DFT (PBE) predicts that marcasite-type OsP2 (Pnnm) (+0.8% uniaxial strain along [010]) has a distance from Os to its farthest first-shell neighbor of 2.399 Å and a mean lateral strain ε_lat of -0.140 %.